DFT results

We ran r2SCAN+rVV10 on the (01$\bar{1}$5) surface of paraguanajuatite (Bi$_2$Se$_3$) and found that its ionization potential is 4.93 eV.
We ran r2SCAN+rVV10 on tetragonal Cd$_2$SeTe(112) [P$\bar{4}$m2, tetragonal] and found that its ionization potential is 5.70 eV.
When the (0001) surface of Bi2SnSe4 [R-3m] is calculated with r2SCAN+rVV10, the ionization potential is 5.84 eV.
When orthorhombic AsMg$_2$N$_3$(100) [Cmc2$_1$, orthorhombic] is calculated with r2SCAN, the ionization potential is 4.50 eV.
We ran r2SCAN on trigonal Fe$_3$O$_{14}$Si$_2$Sr$_3$Ta(10$\bar{1}$0) [P321, trigonal] and found that its ionization potential is 5.88 eV.
We ran r2SCAN on monoclinic GaMg$_2$N$_4$Sb(010) [Pc, monoclinic] and found that its ionization potential is 5.32 eV.
We ran r2SCAN on orthorhombic CsCuSe$_4$Sm$_2$(130) [Cmcm, orthorhombic] (remark: 4f levels left out) and found that its ionization potential is 4.30 eV.
When monoclinic AsSbSe$_3$(010) [P2$_1$/c, monoclinic] is calculated with r2SCAN+rVV10, the ionization potential is 5.47 eV.
We ran r2SCAN on tetragonal In$_2$N$_4$SiZn(102) [I$\bar{4}$2m, tetragonal] and found that its ionization potential is 5.28 eV.
When rhombohedral As$_2$Ge$_4$Te$_7$(0001) [R$\bar{3}$m, rhombohedral] is calculated with r2SCAN+D4, the ionization potential is 4.43 eV.
We ran r2SCAN+rVV10 on tetragonal BiOS(101) [I4/mmm, tetragonal] and found that its ionization potential is 4.53 eV.
We ran r2SCAN on orthorhombic Er$_3$GaS$_6$(110) [Cmc2$_1$, orthorhombic] (remark: 4f levels left out) and found that its ionization potential is 6.06 eV.
We ran r2SCAN on the (010) surface of Sr2Ta2O7 [Cmcm] and found that its ionization potential is 6.75 eV.
When orthorhombic BiLiMgO$_4$(101) [Imma, orthorhombic] is calculated with r2SCAN, the ionization potential is 5.98 eV.
We ran r2SCAN on triclinic BiO$_4$Zr(01$\bar{1}$) [P$\bar{1}$, triclinic] and found that its ionization potential is 6.08 eV.
We ran r2SCAN+rVV10 on monoclinic O$_3$P$_4$S$_6$(001) [P2$_1$/m, monoclinic] and found that its ionization potential is 7.04 eV.
When orthorhombic CsGdS$_4$Si(001) [P2$_1$2$_1$2$_1$, orthorhombic] is calculated with r2SCAN, the ionization potential is 4.00 eV.
We ran r2SCAN+U+rVV10 on orthorhombic MoO$_3$Y(121) [Pnma, orthorhombic] and found that its ionization potential is 4.40 eV.
We ran r2SCAN on orthorhombic Al$_{27}$As$_{17}$BiCu$_9$Se$_{18}$(100) [Pmm2, orthorhombic] and found that its ionization potential is 4.80 eV.
When cubic O$_7$P$_2$Zr(100) [Pa$\bar{3}$, cubic] is calculated with r2SCAN, the ionization potential is 8.62 eV.
When orthorhombic KO$_5$TaTi(001) [Pnma, orthorhombic] is calculated with r2SCAN, the ionization potential is 6.21 eV.
When thortveitite-type Mg$_2$O$_7$P$_2$(110) is calculated with r2SCAN, the ionization potential is 7.68 eV.
We ran r2SCAN+rVV10 on orthorhombic BiCsHgTe$_3$(010) [Cmcm, orthorhombic] and found that its ionization potential is 3.25 eV.
When monoclinic AgInS$_3$Zn(010) [Cm, monoclinic] is calculated with r2SCAN, the ionization potential is 6.05 eV.
We ran r2SCAN on tetragonal Al$_2$CTe(101) [I$\bar{4}$2d, tetragonal] and found that its ionization potential is 4.68 eV.
When the (010) surface of RbSnTe3 [P-1] is calculated with r2SCAN+rVV10, the ionization potential is 4.60 eV.
When orthorhombic Al$_2$CaSe$_4$(011) [Cccm, orthorhombic] is calculated with r2SCAN, the ionization potential is 6.56 eV.
When monoclinic CuLaSTe(11$\bar{1}$) [P2$_1$/c, monoclinic] is calculated with r2SCAN+rVV10, the ionization potential is 4.77 eV.
When the (121) surface of Ca2SiS4 [Pnma] is calculated with r2SCAN, the ionization potential is 5.58 eV.
When half-Heusler NiSbSc(110) (spin polarisation off) is calculated with r2SCAN, the ionization potential is 3.90 eV.
We ran r2SCAN+rVV10 on the (001) surface of Ge2Te3 [C2/c] and found that its ionization potential is 5.28 eV.
When monoclinic Rb$_2$Te$_3$Zr(100) [P2$_1$/c, monoclinic] is calculated with r2SCAN+rVV10, the ionization potential is 2.01 eV.